Q: What does PBE give for NiAs-type TiSe (space group #194)?
A: The calculated density is 6.11 g/cm³, the energy above the convex hull of competing phases is 49 meV/atom, the atomisation energy per atom is 5.05 eV/atom and the density of states at the Fermi level is 0.70 per eV per atom.

Task: estimate the DFT code (r²SCAN) result for Al3GaSb4 grown cation-first on GaSb that is strained by +0.9% (remark: positive if it keeps its carrier in the second material).
Answer: valence-band offset ΔE_v 0.302 eV and conduction-band discontinuity ΔE_C 0.106 eV

Q: What does our DFT code (LDA, charged gate) give for H|Si5|H at +2.5% strain with 8×10¹² holes per cm²?
A: The bandgap Stark shift is -46 meV.

Q: What does VASP (PBEsol) with Borisov's relation give for Cu–0.35% Zr with a grain size of 20 nm and Σ5(310) grain boundaries?
A: The solvent diffusion activation energy in the segregant-covered boundary is 1.60 eV, the solute concentration in the grain interior is 0.000 at%, the E_seg is -1.75 eV and the log10 hours to failure is 4.62.

Task: estimate the r2SCAN result for B1 Pd9 (space group #148) (remark: the magnetic order is undecided).
Answer: magnetization M 0.07 Bohr magnetons per atom

Q: What does our DFT code (r²SCAN) give for SiC (polytype 4H, dopant Al, dopant concentration 10^19.3/cm³, growth temp. 1200 °C, anion share 1)?
A: The log10 p (cm^-3) is 18.54, the log10 of the compensating charge density in cm⁻³ is 12.77 and the supersaturation of the dopant is -0.0295 eV.

Task: estimate the VASP (PBEsol) result for WS2 (dopant: Ta, doping density: 10^20.67/cm³, growth: 1100 °C at anion share 0.85).
Answer: log10 p (cm^-3) 20.67 and supersaturation of the dopant -0.194 eV

Task: estimate the DFT code (PBEsol) result for HfO2: monoclinic HfO2 with 1 C, 1 F and 3 H added, and 1 O removed, structure bb65e8.
Answer: ΔE vs. initial structure -2.73 eV

Task: estimate the optB86b-vdW result for the (10-14) surface of rhombohedral BiI3.
Answer: surface energy γ 0.23 J/m^2

Q: What does diode avalanche simulation with ionisation coefficients from HSE06-matched PBE bands and PBE phonons give for a 1.8 µm thick GaP layer with a doping concentration of 1 × 10¹⁶ cm⁻³?
A: The breakdown voltage (BV) is 78.1 V.

Task: estimate the r2SCAN result for As2 Nd1 Rh2 (space group #129) (remark: 4f moments left out).
Answer: magnetization M 0.00 Bohr magnetons per atom

Task: estimate the r²SCAN+D4 result for ZnAl2Sb2I2 (space group P-4m2).
Answer: formation energy from the elements -0.33 eV/atom

Q: What does r2SCAN give for La2 O3 S1 Zn1 (space group #160)?
A: The magnetization M is 0.00 Bohr magnetons per atom.

Task: estimate the HSE06 result for Nd3 O14 Ti4 Y1 (space group #166) (remark: 4f levels left out).
Answer: calculated bandgap 4.48 eV

Task: estimate the r²SCAN+rVV10 result for the (101) surface of Bi3 Ni1 (space group #62) (NM calculation).
Answer: WF 3.81 eV

Q: What does optB86b-vdW give for F31 I1 Sn8 (space group #99)?
A: The formation energy from the elements is -2.37 eV/atom.